Formula & Case & Functional & Result \\
\hline
gaseous HfBr & name: hafnium monobromide & ωB97X-D3(BJ) & Hf-Br distance 2.457 Å \\
gaseous HfBr2⁺ & doublet, cation of: hafnium dibromide & ωB97X-D3(BJ) & Hf-Br distance (center to ligand) 2.377 Å; Br-Hf-Br angle 112 degrees \\
gaseous HfBr3 & - & PBE0-D3(BJ) & Hf-Br distance (centre to ligand) 2.452 Å; intrinsic atomic orbital charge on the central Hf 0.89 e; Bader charge on the central Hf 1.82 e \\
gaseous HfBr(NMe2)2 & name: bromobis(dimethylamido)hafnium & ωB97X-D3(BJ) & Hf-Br distance 2.534 Å; Hf-N distance (center to ligand) 2.014 Å; Br-Hf-N angle 121 degrees; N-Hf-N angle 118 degrees \\
gaseous HfBr3⁺ & singlet, cation of: hafnium tribromide & ωB97X-D3(BJ) & Hf-Br distance (center to ligand) 2.395 Å; Br-Hf-Br angle 112 degrees \\